DFT results

We ran r²SCAN on Pt9ZnIn2 in P4/mmm and found that its worst-axis ρ0λ is 13.9 ×10⁻¹⁶ Ω m².